We ran DFT (r2SCAN) on trigonal scandium zirconium telluride Sc6ZrTe9 in P-31m (wavelength: 633, thickness: 10) and found that its mean absorption of a small sphere in water from 400 to 700 nm is 10.3 μm² per μm³, its mean absorption of a small sphere in water from 700 to 1350 nm is 13.7 μm² per μm³ and its mean ε2 of the transitions between bands from 800 to 2500 nm is 7.6.

We ran DFT (r2SCAN) on Ca7ZrIrZn in Cmcm (wavelength: 633, thickness: 10) and found that its mean absorption of a small sphere in water from 400 to 700 nm is 49.2 μm² per μm³, its mean absorption of a small sphere in water from 700 to 1350 nm is 7.8 μm² per μm³ and its mean ε2 of the transitions between bands from 800 to 2500 nm is 31.4.

When hexagonal Sc5Si3N in P63/mcm is calculated with DFT (r2SCAN), the mean absorption of a small sphere in water from 400 to 700 nm is 14.8 μm² per μm³.

We ran DFT (r2SCAN) on monoclinic copper aluminum germanide Cu8AlGe in P21 (wavelength: 633, thickness: 10) and found that its mean absorption of a small sphere in water from 400 to 700 nm is 14.7 μm² per μm³, its mean absorption of a small sphere in water from 700 to 1350 nm is 3.5 μm² per μm³ and its mean ε2 of the transitions between bands from 800 to 2500 nm is 55.4.

When monoclinic Mn3SbTe2 in Cm (wavelength: 633, thickness: 10) is calculated with DFT (r2SCAN), the mean absorption of a small sphere in water from 400 to 700 nm is 9.8 μm² per μm³, the mean absorption of a small sphere in water from 700 to 1350 nm is 5.1 μm² per μm³ and the mean ε2 of the transitions between bands from 800 to 2500 nm is 3.5.

We ran DFT (r2SCAN) on hexagonal potassium strontium tantalum oxide KSr3Ta4O12 in P-6m2 and found that its mean absorption of a small sphere in water from 400 to 700 nm is 6.1 μm² per μm³.

When ZrBi3N in P2/m (wavelength: 633, thickness: 10) is calculated with DFT (r2SCAN), the mean absorption of a small sphere in water from 400 to 700 nm is 8.7 μm² per μm³, the mean absorption of a small sphere in water from 700 to 1350 nm is 2.3 μm² per μm³ and the mean ε2 of the transitions between bands from 800 to 2500 nm is 62.2.